Computed values

According to r2SCAN ΔSCF on r2SCAN+rVV10 geometries, a C atom (in C5H4N; bonded to H and 2 C; 3.1 Å above the adsorbate-free surface's top heavy atom; one of 2 alike) of reacted pyridine (split into C5H4N (on O and Pt) and H (on Pt)) on Pt(111)-(2×2)-O (θ = 1/4, fcc sites) (surface concentration Γ = 0.94 nm⁻²) (remark: not checked against measurements; other products may be lower) has a core-level C 1s binding-energy shift (relative to C bonded to H and 2 C in gaseous pyridine, the lower in binding energy of 2 such, after adding the adsorbate-free surface's work function) of -0.99 eV, an initial-state part of the C 1s shift (relative to C bonded to H and 2 C in gaseous pyridine, the lower in binding energy of 2 such, after adding the adsorbate-free surface's work function) of 1.01 eV and a final-state (screening) part of the C 1s shift (relative to C bonded to H and 2 C in gaseous pyridine, the lower in binding energy of 2 such, after adding the adsorbate-free surface's work function) of -2.00 eV.
At the PBEsol ΔSCF on r2SCAN+rVV10 geometries level, a C atom (in C5H9N2, which has no bond to the surface; bonded to 3 H and N; C-N 1.46 Å) of reacted 1,3-dimethylimidazol-2-ylidene (turned into C5H9N2 (with H from the slab, with no bond to the surface)) on amorphous SiO₂ bearing 2.1 trimethylsiloxy (OSiMe3) groups and 2.1 OH per nm² (surface concentration Γ = 0.69 nm⁻²) (remark: not checked against measurements; one small patch, and a learned potential made the glass; the surface is metastable, as it has a lower form; other products may be lower) shows a core-level C 1s binding-energy shift (relative to C bonded to 3 H and N in gaseous IMe) of -0.10 eV.